{"compound": "HoVO₄ (holmium orthovanadate)", "space_group": "P2₁/c", "method": "r2SCAN", "remark": "4f moments left out", "magnetic moment per atom [μB/atom]": 0.00}
{"compound": "CaCu2O3", "space_group": "Pmmn", "method": "r2SCAN+U", "atomic volume [A^3/atom]": 12.1}
{"compound": "B₃O₆Sb", "space_group": "C2", "method": "r2SCAN+rVV10", "formation enthalpy [eV atom⁻¹]": -2.32}
{"compound": "CoFe₅GaGe", "space_group": "Pmm2", "method": "r2SCAN", "atomic volume [A^3/atom]": 11.9}
{"compound": "AlCoNa₂O₄", "space_group": "P2/c", "system": "(0 1 1) surface, without spin polarization", "method": "r2SCAN", "E_surf [J/m²]": 1.58}
{"compound": "O₈V₅", "space_group": "Cc", "method": "r2SCAN+U", "magnetic moment per atom [μB/atom]": 0.69}
{"compound": "Pd₆TlV", "space_group": "Fm3̄m", "system": "double counting: fixed, bands: r2scan, kelvin: 600", "method": "r2SCAN+DMFT at 600 K with a fixed double counting", "magnetic-ion contribution to the states at the poorer edge of the DMFT gap (0 if there is no gap or a wide band sets it) [%]": 0.00}
{"compound": "Ca₂O₅Ru", "space_group": "P2₁/c", "method": "r2SCAN", "ρ_calc [g/cm3]": 4.34, "decomposition energy (negative if stable) [meV/atom]": 35, "cohesion energy [eV atom⁻¹]": 5.26}
{"compound": "C₂Mn₂Ti₂V", "space_group": "I4/mmm", "method": "r2SCAN", "atomic volume [A^3/atom]": 11.8}
{"compound": "N₂Nb₃", "space_group": "P3̄1m", "method": "r2SCAN", "formation enthalpy [eV atom⁻¹]": -1.09}
{"compound": "PdTe₂ (palladium ditelluride)", "space_group": "R3̄m", "method": "r2SCAN", "magnetic moment per atom [μB/atom]": 0.00}
{"compound": "GeLi₂Te₄Yb", "space_group": "I4̄2m", "method": "r2SCAN+rVV10", "modulus of rigidity [GPa]": 12, "tensile modulus [GPa]": 31}
{"compound": "Cr₂RuS₅", "space_group": "P1̄", "method": "r2SCAN+rVV10", "magnetic moment per atom [μB/atom]": 0.00}
{"compound": "Ir₃P₂Sc₃Si", "space_group": "P6̄2m", "method": "revTPSS", "formation enthalpy [eV atom⁻¹]": -1.29}
{"compound": "Ca2CdO3", "space_group": "I4/mmm", "method": "derived from G₀W₀@HSE06", "one-shot GW bandgap correction ΔE_g on top of HSE06 [eV]": 0.73}
{"compound": "MoO₅Y₂", "space_group": "P1̄", "method": "r2SCAN", "atomic volume [A^3/atom]": 13.0}